Calculated properties

[optB88-vdW on rev-vdW-DF2 geometries] bare Al(111), ordered monolayer of the phosphonic acid C6H6F9O3P (R-PO(OH)2 → RPO3H* + ½ H2, R = 1H,1H,2H,2H-perfluorohexyl), 3.63 molecules per nm², 1 per cell (remark: not checked against measurements; noisy by about 0.05 eV): work function of the bare surface = 4.23 eV
[optB88-vdW on rev-vdW-DF2 geometries] clean gold (111) surface, ordered monolayer of the thiol C11H24OS (R-SH → RS* + ½ H2, R = 11-hydroxyundecyl), packing density 4.58 molecules/nm², 1 per supercell (remark: not checked against measurements; noisy by about 0.05 eV; without the herringbone reconstruction): work function of the bare surface = 5.46 eV
[optB88-vdW on rev-vdW-DF2 geometries] clean iridium (111) surface, ordered monolayer of the amine C18H39N (R-NH2 → RNH2*, R = octadecyl), packing density 5.24 molecules/nm², 1 per supercell (remark: not checked against measurements; noisy by about 0.05 eV): work function of the bare surface = 5.77 eV
[optB88-vdW on rev-vdW-DF2 geometries] bare Ag(111), ordered monolayer of the alcohol C12H26O (R-OH → RO* + ½ H2, R = dodecyl), 3.97 molecules per nm², 2 per cell (remark: not checked against measurements; noisy by about 0.05 eV): work function of the bare surface = 4.81 eV